Q: What does CAM-B3LYP give for chalcopyrite MgSiAs2 (I-42d) (shear strain of +0.75% between the [100] and [001] directions)?
A: The strong optical absorption onset E_onset at 10 μm⁻¹ is 5.452 eV, the spectral reflectance at 589 nm is 18.60 %, the refractive index n (λ = 589 nm) is 2.516, the k at 589 nm is 0.000, the refractive index n (λ = 193 nm) is 3.463 and the k at 193 nm is 1.586.

Task: estimate the PBEsol result for KBaP (F-43m) (+2.4% biaxial strain in the (110) plane, other dimensions held) (remark: doubtful).
Answer: hole effective mass mh* harmonically averaged over directions 1.322 m_0